Calculated properties

wet-etch step in which aqueous OH⁻ cleaves the Si-Si bond of the Si(OSiH3)3-SiH3 cluster representing the silicon underlying the native oxide, 3 additional explicit water molecules, 1 M etchant, associative mechanism by ωB97M-V/SMD//B3LYP-D4 (remark: this method missed its lab check) => overall free-energy barrier ΔG‡ (25 °C, largest climb from the reactants or any earlier minimum) 42.5 kJ/mol, log10(k_Eyring/s⁻¹) per bond at 25 °C with 1 mol/L etchant 5.3, log_10 of the second-order transition-state theory rate constant per bond in M⁻¹ s⁻¹ (25 °C, dilute limit) 5.3
the aqueous cleavage of the Si-Si bond of SiH2(OH)-SiH2F (a cluster model of silicon) by OH⁻, 3 further explicit waters, etchant at 1 mol/L, associative path by PBE0-D3(BJ)/SMD//B3LYP-D4 (remark: this method missed its lab check) => overall free-energy barrier ΔG‡ (25 °C, largest climb from the reactants or any earlier minimum) 48.6 kJ/mol, log10(k_Eyring/s⁻¹) per bond at 25 °C with 1 mol/L etchant 4.3
wet-etch reaction in which aqueous F⁻ breaks the Si-H bond of a Si(GeH3)(SiH3)(OH)-H cluster modeling SiGe, 3 additional explicit water molecules, 1 M etchant, associative pathway, not the lowest path found by ωB97M-V/SMD//B3LYP-D4 (remark: this method missed its lab check) => overall free-energy barrier ΔG‡ (25 °C, largest climb from the reactants or any earlier minimum) 85.8 kJ/mol
aqueous-phase germanium–oxygen bond cleavage by HCl in germanium modeled as the GeH(GeH3)2–OH cluster, 3 more waters included explicitly, 1 mol dm⁻³ etchant with its components already associated, proceeds associatively by LC-ωPBE-D3(BJ)/SMD//B3LYP-D4 (remark: this method missed its lab check) => overall free-energy barrier ΔG‡ (25 °C, largest climb from the reactants or any earlier minimum) 18.9 kJ/mol, per-bond log10 TST rate (rate in s⁻¹) for 1 M preassociated etchant at T = 25 °C 9.5
SiH(OH)-Si + OH⁻ reaction in water (Si–Si cleavage, (100)-like edge of the H-capped Si10 cage), 3 additional explicit waters, etchant concentration 1 mol/L, direct mechanism with no adduct formation, alternative to the lowest-energy path located by PBE0-D3(BJ)/SMD//B3LYP-D4 (remark: this method missed its lab check) => overall free-energy barrier ΔG‡ (25 °C, largest climb from the reactants or any earlier minimum) 66.1 kJ/mol
the aqueous cleavage of the Si-Si bond of Si(GeH3)(SiH3)(OH)-SiH3 (a cluster model of SiGe) by OH⁻, 3 further explicit waters, etchant at 1 mol/L, associative path by ωB97M-V/C-PCM//B3LYP-D4 (remark: this method missed its lab check) => overall free-energy barrier ΔG‡ (25 °C, largest climb from the reactants or any earlier minimum) 47.7 kJ/mol, log10(k_Eyring/s⁻¹) per bond at 25 °C with 1 mol/L etchant 4.4
the aqueous cleavage of the Si-Si bond of Si(OSiH3)2(SiH3)-SiH3 (a cluster model of silicon under its native oxide) by HF, 3 further explicit waters, etchant at 1 mol/L, associative path by LC-ωPBE-D3(BJ)/SMD//B3LYP-D4 (remark: this method missed its lab check) => overall free-energy barrier ΔG‡ (25 °C, largest climb from the reactants or any earlier minimum) 91.1 kJ/mol, log10(k_Eyring/s⁻¹) per bond at 25 °C with 1 mol/L etchant -3.2
Ga-As bond oxidation by H2O2 + H3O⁺ (aqueous, Ga(OH)2(H2O)-AsH2 cluster as a model for GaAs), stepwise oxidation mechanism, with 3 additional explicit waters, etchant as a preformed complex at 1 M by ωB97M-V/C-PCM//B3LYP-D4 (remark: this method missed its lab check; B3LYP-D4 and ωB97M-V disagree, so the saddle may be misplaced; probably too high, as this functional overestimates saddles with a long O-O bond; the metal has fewer neighbors than in many solids, so may react far more easily than its film; the metal may hold too few waters; ωB97M-V's barriers on metals are below measured ones) => overall free-energy barrier ΔG‡ (25 °C, largest climb from the reactants or any earlier minimum) 134.9 kJ/mol, per-bond log10 TST rate (rate in s⁻¹) for 1 M preassociated etchant at T = 25 °C -10.8
attack of HF2⁻, accompanied by NH4⁺, that cleaves the Si–O bond of SiF3-OSiH3 (a molecular model of SiO2) in water, associative mechanism, not the lowest pathway located, 3 additional explicit waters, preformed etchant complex at 1 mol/L by ωB97M-V/SMD//B3LYP-D4 (remark: this method missed its lab check) => overall free-energy barrier ΔG‡ (25 °C, largest climb from the reactants or any earlier minimum) 22.1 kJ/mol
the aqueous cleavage of the Si-Si bond of SiH2(OH)-Si(SiH3)3 (a cluster model of silicon) by F⁻, 3 further explicit waters, etchant at 1 mol/L, associative path by PBE0-D3(BJ)/SMD//B3LYP-D4 (remark: this method missed its lab check; B3LYP-D4 and ωB97M-V disagree, so the saddle may be misplaced) => overall free-energy barrier ΔG‡ (25 °C, largest climb from the reactants or any earlier minimum) 49.4 kJ/mol, log10(k_Eyring/s⁻¹) per bond at 25 °C with 1 mol/L etchant 4.1
aqueous cleavage of the Si-Si bond of SiH3-SiH3 (a cluster model of silicon) by HF with HCl, adduct-free direct pathway, 1 M etchant as a preformed complex, 3 added explicit waters by PBE0-D3(BJ)/SMD//B3LYP-D4 (remark: this method missed its lab check) => overall free-energy barrier ΔG‡ (25 °C, largest climb from the reactants or any earlier minimum) 116.9 kJ/mol, per-bond log10 TST rate (rate in s⁻¹) for 1 M preassociated etchant at T = 25 °C -7.7
aqueous cleavage of the Si-N bond of Si(OSi(OH)3)(OH)2-NHSiH3 (a cluster model of nitride with silica on it) by F⁻, 3 additional explicit water molecules, 1 M etchant, associative mechanism by ωB97M-V/C-PCM//B3LYP-D4 (remark: this method missed its lab check; ωB97M-V's Si-N barriers are far below those from measured etch rates) => overall free-energy barrier ΔG‡ (25 °C, largest climb from the reactants or any earlier minimum) 59.9 kJ/mol, log10(k_Eyring/s⁻¹) per bond at 25 °C with 1 mol/L etchant 2.3
aqueous etching reaction in which HF acts with H3PO4 to split the Si–N bond of Si(OH)3-NHSiH3 (a model cluster for Si3N4), 3 more waters included explicitly, 1 mol dm⁻³ etchant with its components already associated, proceeds associatively by r²SCAN-D4/SMD//B3LYP-D4 (remark: this method missed its lab check; ωB97M-V's Si-N barriers are far below those from measured etch rates) => overall free-energy barrier ΔG‡ (25 °C, largest climb from the reactants or any earlier minimum) 34.6 kJ/mol, per-bond log10 TST rate (rate in s⁻¹) for 1 M preassociated etchant at T = 25 °C 6.7
Si–O bond cleavage in SiF3-OSi(OSiH3)3 (a cluster model of SiO2) by F⁻ in aqueous solution, 3 additional explicit water molecules, 1 M etchant, associative pathway, not the lowest path found by PBE0-D3(BJ)/SMD//B3LYP-D4 (remark: this method missed its lab check; rough, as a constrained structure stands in for a saddle) => overall free-energy barrier ΔG‡ (25 °C, largest climb from the reactants or any earlier minimum) 43.6 kJ/mol
cleavage of the Ge–Si bond by aqueous OH⁻ in the GeH(SiH3)(OH)-SiH3 cluster model of SiGe, 3 additional explicit water molecules, 1 M etchant, associative mechanism by DLPNO-CCSD(T)/CBS//B3LYP-D4 plus ωB97M-V/SMD solvation (remark: this method missed its lab check; ωB97M-V's barriers for Ge and SiGe are far above those from measured etch rates) => overall free-energy barrier ΔG‡ (25 °C, largest climb from the reactants or any earlier minimum) 90.3 kJ/mol, log10(k_Eyring/s⁻¹) per bond at 25 °C with 1 mol/L etchant -3.0
aqueous cleavage of the Si-O bond of Si(OH)3-OH by water (helped by H3PO4), 3 additional explicit water molecules, 1 M etchant, associative mechanism by r²SCAN-D4/SMD//B3LYP-D4 (remark: this method missed its lab check) => overall free-energy barrier ΔG‡ (25 °C, largest climb from the reactants or any earlier minimum) 68.1 kJ/mol, log10(k_Eyring/s⁻¹) per bond at 25 °C with 1 mol/L etchant 0.9
the aqueous cleavage of the Si-Ge bond of Si(GeH3)2(OH)-GeH3 (a cluster model of SiGe) by F⁻, 3 further explicit waters, etchant at 1 mol/L, associative path by LC-ωPBE-D3(BJ)/SMD//B3LYP-D4 (remark: this method missed its lab check; ωB97M-V's barriers for Ge and SiGe are far above those from measured etch rates) => overall free-energy barrier ΔG‡ (25 °C, largest climb from the reactants or any earlier minimum) 71.9 kJ/mol, log10(k_Eyring/s⁻¹) per bond at 25 °C with 1 mol/L etchant 0.2
aqueous-phase HF attack cleaving the B–O linkage of a B(OH)2-OSi(OH)3 cluster representing borosilicate glass, 3 additional explicit water molecules, 1 M etchant, associative pathway, not the lowest path found by ωB97M-V/C-PCM//B3LYP-D4 (remark: this method missed its lab check) => overall free-energy barrier ΔG‡ (25 °C, largest climb from the reactants or any earlier minimum) 50.1 kJ/mol
wet-etch step in which aqueous HF2⁻ breaks the Si-O bond of SiH2(OH)-OSiH3 (a cluster representing HSQ), 3 additional explicit water molecules, 1 M etchant, associative mechanism by ωB97M-V/C-PCM//B3LYP-D4 (remark: this method missed its lab check) => overall free-energy barrier ΔG‡ (25 °C, largest climb from the reactants or any earlier minimum) 43.9 kJ/mol, log10(k_Eyring/s⁻¹) per bond at 25 °C with 1 mol/L etchant 5.1
the aqueous oxidation of the Ge-Si bond of GeH(OH)2-SiH3 (a cluster model of SiGe) by HO2⁻, 3 further explicit waters, etchant at 1 mol/L, multistep oxidation by ωB97M-V/C-PCM//B3LYP-D4 (remark: this method missed its lab check; ωB97M-V's barriers for Ge and SiGe are far above those from measured etch rates) => overall free-energy barrier ΔG‡ (25 °C, largest climb from the reactants or any earlier minimum) 23.5 kJ/mol, log10(k_Eyring/s⁻¹) per bond at 25 °C with 1 mol/L etchant 8.7
Ga-As bond oxidation in an aqueous medium with H2O2 as the oxidizing agent (GaAs represented by a Ga(OH)2(H2O)-AsH2 cluster), no additional explicit water molecules, 1 M etchant, stepwise oxidation by PBE0-D3(BJ)/SMD//B3LYP-D4 (remark: this method missed its lab check; B3LYP-D4 and ωB97M-V disagree, so the saddle may be misplaced; the metal has fewer neighbors than in many solids, so may react far more easily than its film; the metal may hold too few waters; ωB97M-V's barriers on metals are below measured ones) => overall free-energy barrier ΔG‡ (25 °C, largest climb from the reactants or any earlier minimum) 102.2 kJ/mol, log10(k_Eyring/s⁻¹) per bond at 25 °C with 1 mol/L etchant -5.1
the aqueous cleavage of the Si-H bond of SiHF2-H by water, 3 further explicit waters, in pure water, associative path by LC-ωPBE-D3(BJ)/SMD//B3LYP-D4 (remark: this method missed its lab check) => overall free-energy barrier ΔG‡ (25 °C, largest climb from the reactants or any earlier minimum) 65.7 kJ/mol, decadic logarithm of the Eyring–Polanyi rate per bond in s⁻¹ at 25 °C in neat water 1.3
wet-etch reaction in which aqueous F⁻ breaks the Si-H bond of a SiH2(GeH3)-H cluster modeling SiGe, 3 additional explicit water molecules, 1 M etchant, associative mechanism by ωB97M-V/SMD//B3LYP-D4 (remark: this method missed its lab check) => overall free-energy barrier ΔG‡ (25 °C, largest climb from the reactants or any earlier minimum) 115.9 kJ/mol, log10(k_Eyring/s⁻¹) per bond at 25 °C with 1 mol/L etchant -7.5, log_10 of the second-order transition-state theory rate constant per bond in M⁻¹ s⁻¹ (25 °C, dilute limit) -7.5
aqueous cleavage of the Si-H bond of Si(SiH3)3-H (a cluster model of silicon) by HF with acetic acid, adduct-free direct pathway, 1 M etchant as a preformed complex, 3 added explicit waters by ωB97M-V/SMD//B3LYP-D4 (remark: this method missed its lab check) => overall free-energy barrier ΔG‡ (25 °C, largest climb from the reactants or any earlier minimum) 89.2 kJ/mol, per-bond log10 TST rate (rate in s⁻¹) for 1 M preassociated etchant at T = 25 °C -2.8